compound; space group; case; theory; remark; result
amorphous Si3N4, surface groups: 4.3 NH2/nm² + 4.3 NH/nm²; -; "reaction N-H* + Ru(EtCp)(dmpd) → N-Ru(dmpd)* + EtCpH (Ru(EtCp)(dmpd) = (2,4-dimethylpentadienyl)(ethylcyclopentadienyl)ruthenium) at a full inhibitor layer of acetylacetone (enol) (bound by Hacac + NH2* → C5H7O2* + NH3; 3.4 per nm²), 1.16 nm² supercell, gas pressure 10 Pa"; transition-state theory on HSE06-D3(BJ)//r2SCAN+rVV10; "not checked against measurements; from a constrained structure, not a true saddle; its edge-sharing tetrahedra may be unusually reactive; one patch of a glass that a learned potential made; the slab has a lower form; with estimated vibrations"; log10 of the rate constant of the reaction from the adsorbed state in s⁻¹ (250 °C) -83.0
isolated neutral Rb–Cd diatomic system; -; lowest electronic state found, unrestricted calculation; scalar-relativistic r2SCAN; -; "net number of unpaired spins (0.3 Å apart) 3; net number of unpaired spins (0.35 Å apart) 1; net number of unpaired spins (0.4 Å apart) 3; net number of unpaired spins (0.45 Å apart) 5; net number of unpaired spins (0.5 Å apart) 3; net number of unpaired spins (0.6 Å apart) 3"
dehydrated a-SiO2 (strained, exposed Si sites, 1.4 free OH nm⁻²); -; "C atom (bonded to 2 H and 2 C; one of 2 alike) of intact adsorbed BuNH2, coverage 0.69 × 10¹⁴ cm⁻²"; r2SCAN ΔSCF on r2SCAN+rVV10 geometries; "its lab check passed, but had no case like this; one small patch, and a learned potential made the glass; the surface is metastable, as it has a lower form"; core-level C 1s binding energy (from the vacuum level of the adsorbate-free surface, calibrated to one measured line) 290.84 eV
parallel bilayer of PtSe2 on GaSe midway between AbbA BcA and AbbA CaB stacking; -; stacking listed bottom to top, anions in uppercase, layers strained to a common in-plane lattice constant; HSE06-D3(BJ) on r2SCAN+rVV10 geometries; "not checked against measurements; sensitive to the layer spacing, which this method didn't relax"; energy relative to AbbA BcA stacking 29.18 meV per unit cell
amorphous ternary oxide containing indium and gallium in a mole ratio of 2 to 1; -; "O atom (bonded to 2 In and 1 Ga; 3.45 Å from the defect) at an O vacancy holding one H (charge +1; as H on metal; the missing O was bonded to 3 In and 1 Ga; nearest metals In at 2.1 Å, Ga at 2.1 Å, In at 2.4 Å, In at 2.6 Å and In at 3.3 Å)"; HSE06 on r2SCAN geometries; "such values missed their lab check; a learned potential made the glass"; quadrupole coupling C_Q of ¹⁷O 4.85 MHz
gas-phase dissociative ionization e⁻ + Al(vinyl)Cl → Al(vinyl) + Cl⁺ + 2 e⁻; -; -; PBE0-D3(BJ)//ωB97X-D3(BJ); not checked against measurements; thermochemical threshold energy at 0 K 16.67 eV
clean (100) surface of silicon with p(2×2) ordering of buckled dimers; -; N atom (bonded to 2 C and Sn, and to Si of the surface) of intact adsorbed Sn(NMe2)4, coverage 0.85 × 10¹⁴ cm⁻²; PBEsol ΔSCF on r2SCAN+rVV10 geometries; "its lab check passed, but had no case like this; at best metastable, as a reacted form is lower"; core-level N 1s binding energy (from the vacuum level of the adsorbate-free surface, calibrated to one measured line) 404.70 eV
Mo(110) (clean surface); -; "MoO2Cl2 adsorbed on a full inhibitor layer of trichloro(propyl)silane (bound by Si(nPr)Cl3 → SiC3H7* + 3 Cl*; 2.0 per nm²), 1.54 nm² supercell, gas pressure 10 Pa"; transition-state theory on optB88-vdW//r2SCAN+rVV10; "not checked against measurements; it binds more strongly between the inhibitors; rates may be too high at low temperature; with estimated vibrations"; log10 of the equilibrium fractional coverage by the intact molecule, ignoring reactions (400 °C) -8.0
an isolated pair of neutral K and Hg atoms; -; lowest electronic state found, head-on collision, by centre-of-mass energy; scalar-relativistic r2SCAN; not checked against measurements; "distance of closest approach (at 1000 eV) 0.632 Å; distance of closest approach (at 3000 eV) 0.4443 Å"
SiH3N(CH3)2* → SiH2N(CH3)2* + H* on the Si/Ti-terminated C54-TiSi2(131) surface (lattice parameters a < b < c); -; -; optB88-vdW//rev-vdW-DF2; the same calculation in rev-vdW-DF2 missed its lab check; "activation barrier from the adsorbed reactant 0.01 eV; energy of the transition state relative to the gas-phase reactant -1.77 eV"
the gas-phase dissociation SeH⁺ → Se + H⁺; -; -; ωB97M-V//ωB97X-D3(BJ); not checked against measurements; dissociation energy at 0 K 6.87 eV
amorphous SiO2 between Pt(111) electrodes; -; "O atom (bonded to 2 Si at 1.61 Å with an angle of 144°; 5.1 Å into the amorphous SiO2 from the electrode's outer plane) in a stack"; r2SCAN ΔSCF; "atoms' shifts narrowly missed their lab check; one small model of the interface; the stack has a lower, rebuilt form; the oxide's binding energies are probably too high"; core-level O 1s binding energy (from the Fermi level, calibrated to one measured line) 532.26 eV
the gas-phase reaction Sc(N(CH3)2)3 → Sc(N(CH3)2)2(CH3N) + CH3; -; -; r2SCAN+rVV10//PBE0-D3(BJ); not checked against measurements; reaction enthalpy at 298 K 303.7 kJ/mol
amorphous ternary oxide containing indium and gallium in a mole ratio of 1 to 2; -; O atom (bonded to 1 In and 2 Ga at 1.84 to 2.17 Å) (the higher in coupling of 2 such), sample 1, generated by quenching, no defect introduced; LAK on r2SCAN geometries; "such values missed their lab check; a learned potential made the glass"; quadrupole coupling C_Q of ¹⁷O 4.11 MHz
amorphous InGaZnO4 generated with a cooling rate of 3 K/ps; -; "Zn atom (bonded to 4 O; 3.94 Å from the defect) at an O vacancy holding one H (charge -1; as H on metal; the missing O was bonded to 2 In and 1 Ga; nearest metals Ga at 1.5 Å, In at 1.8 Å, In at 2.3 Å, Zn at 3.1 Å and Zn at 3.2 Å)"; LAK on r2SCAN geometries; "such values missed their lab check; a learned potential made the glass; it may ionize in a larger cell; metals trap two of the electrons, and in HSE06 such forms are almost never as stable as charge +1"; quadrupole coupling C_Q of ⁶⁷Zn 11.7 MHz
amorphous In-Zn oxide (In:Zn = 2:1); -; "O atom (neighbours Zn at 1.94 Å (which has 4 O), In at 2.14 Å (6 O), In at 2.23 Å (6 O), In at 2.38 Å (4 O); 2.79 Å from the defect) at an O vacancy (charge +1; the missing O was bonded to 3 In; nearest metals In at 1.8 Å, In at 2.3 Å, In at 3.4 Å, In at 3.6 Å and In at 3.7 Å)"; LAK on r2SCAN geometries; "not checked against measurements; a learned potential made the glass; it may ionize in a larger cell; this form is never the stable one in HSE06"; "isotropic ¹⁷O hyperfine coupling -65.3 MHz; principal ¹⁷O hyperfine value (smallest in size) -56.1 MHz; principal ¹⁷O hyperfine value (middle in size) -56.4 MHz; principal ¹⁷O hyperfine value (largest in size) -83.4 MHz"
coherent epitaxial W film on Pt(110); -; -; r2SCAN+rVV10; "this method missed its lab check on wetting; the program warned about an electronic state; the slab's magnetism may be an artefact"; "energy per atom to add monolayer 2 from the unstrained bulk metal 0.58 eV; energy per atom to add monolayer 3 from the unstrained bulk metal 0.37 eV; energy per atom to bury the first monolayer under the substrate's top layer -1.16 eV"
TaN (tantalum nitride); Fm-3m, no. 225; tensile loading in the [111] direction, uniaxial stress state; r2SCAN; in r2SCAN the structure is unstable, or nearly so, even before it's strained; "transverse strain (along [1-10], at 45% tensile strain) -8.4 %; transverse strain (along [1-10], at 47.5% tensile strain) -8.5 %; transverse strain (along [1-10], at 50% tensile strain) -8.6 %; transverse strain (along [1-10], at 52.5% tensile strain) -8.7 %; transverse strain (along [1-10], at 55% tensile strain) -8.7 %; transverse strain (along [1-10], at 57.5% tensile strain) -8.8 %"
OSiO(ads) → SiO(ads) + O(ads) on Si-terminated NiSi2(111); -; -; rev-vdW-DF2; this method missed its lab check; activation barrier from the adsorbed reactant 1.89 eV
graphene-adsorbed O3 (free-standing sheet, no substrate); -; 0.77 intact molecules per nm²; r2SCAN+rVV10; -; adsorption energy (negative if bound) -0.38 eV
amorphous ternary oxide containing indium and zinc in a mole ratio of 1 to 1; -; "O atom (bonded to 2 In and 2 Zn; 3.81 Å from the defect) at an O vacancy holding one H (charge -1; as H on metal; the missing O was bonded to 2 In and 1 Zn; nearest metals In at 1.9 Å, Zn at 2.1 Å, In at 2.2 Å, In at 3.2 Å and Zn at 3.6 Å)"; r2SCAN; "not checked against measurements; a learned potential made the glass; the structure isn't a minimum in HSE06; it may ionize in a larger cell; metals trap two of the electrons, and in HSE06 such forms are almost never as stable as charge +1; without the cell's charged background, about 0.2 eV higher per unit of positive charge; with the core hole its sign may differ"; "initial-state O 1s binding-energy shift (relative to its element's mean in the defect-free film) -0.03 eV; initial-state O 1s binding-energy shift (relative to the same atom without the defect) 0.07 eV"
AlCl* → Al* + Cl* on CoAl(110) (Al/Co termination); -; -; rev-vdW-DF2; this method puts whole depositions too far uphill; reaction energy (each species adsorbed separately) 0.50 eV
a-InGaZnO (In:Ga:Zn = 3:1:2); -; Zn atom (bonded to 4 O at 1.91 to 2.09 Å), sample 7, generated by quenching, no defect introduced; HSE06 on r2SCAN geometries; "such values missed their lab check; a learned potential made the glass; the sign means little, as η is near 1"; quadrupole coupling C_Q of ⁶⁷Zn -23.9 MHz
CuAu-I Ga0.5Al0.5As; -; H interstitial, ordered alloy, chemical potentials referenced to the elemental phases; HSE06; "a lower state may be missing; not checked against measurements"; "formation energy with Fermi level in mid gap 1.39 eV; most stable charge with Fermi level in mid gap -1 e; formation energy with Fermi level at valence band top (charge +1) 0.51 eV; formation energy with Fermi level at valence band top (charge -1) 2.32 eV"